Simulation summary

We ran DFT (LDA) on Ru10SiGe [C2/m] (remark: doubtful: it includes the strain energy of another functional's geometry) and found that its Ru$_{5}$Si–Ru$_{5}$Ge mixing energy (Cmmm endmembers as reference) is 1.352 meV per atom.